DFT results

Ga-doped wurtzite Al₀.₆₇Sc₀.₃₃N with Ga on 16.7% of cation sites ((0001) film, +1% biaxial strain, one Al₂₄Sc₁₆Ga₈N₄₈ SQS, lowest-barrier unconstrained switching path found, 48 f.u.) was studied in DFT (PBEsol) (remark: not checked against measurements), where its polarisation switching barrier equals 65.0 meV per formula unit.